monoclinic ZrIBr (space group P2_1/m)
functional: PBE+D3
atomic volume: 28.2 Å³/atom